Ti₂Nb₃Co₅ in P4/mmm, tetragonal, same cell size and shape as Ti₂Nb₃Ru₅ by PBEsol → magnetization M 0.6 μB per atom
GdAgOSe in P4/nmm, tetragonal, biaxial ε_∥ = +1.5%, (001) plane by HSE06 → magnetization M 1.8 μB per atom
Ni₇Ge in Pmm2, orthorhombic by PBEsol → magnetization M 0.3 μB per atom
Ti₂Si₂O₇ in C2/m, monoclinic, under uniaxial strain of +2.25% in the [010] direction by r2SCAN+SOC → magnetization M 0.2 μB per atom
TiFe₂Cd in P4/mmm, tetragonal by HSE06 (remark: doubtful) → magnetization M 0.9 μB per atom
Fe₂Pd₆CuAg in Cm, monoclinic by LDA → magnetization M 0.7 μB per atom
ScFeCr₂O₆ in R3, rhombohedral by LAK (remark: not the ground state) → magnetization M 1.1 μB per atom
URuGa5 in P4/mmm, +1.2% shear strain between [110] and [001] by HSE06 (remark: not the ground state) → magnetization M 0.3 μB per atom
PtCo2 in Fd-3m, spins up-up-down-down by r2SCAN → magnetization M 0.0 μB per atom
PbNiC₂O₆ in R3̄m, rhombohedral, pressure: 2.5 GPa by PBEsol+U → magnetization M 0.2 μB per atom
ScMnPd₄ in F4̄3m, cubic by rMS-RPBEl → magnetization M 0.8 μB per atom
RuMn2Al3 in P4/mmm by r2SCAN+SOC → magnetization M 0.9 μB per atom
ordered TiMnCoGa₀.₅Al₀.₅ in P4̄m2, tetragonal by r2SCAN (remark: doubtful) → magnetization M 1.1 μB per atom
Co₃RuNi₄Si₄ in Pm, monoclinic by r2SCAN → magnetization M 0.3 μB per atom
BiGa₂FeO₆ in R3, rhombohedral, same cell size and shape as BiIn₂FeO₆ by PBEsol+U → magnetization M 0.5 μB per atom
Ti₆Al₂C in Fm3̄m, cubic by PBEsol → magnetization M 0.2 μB per atom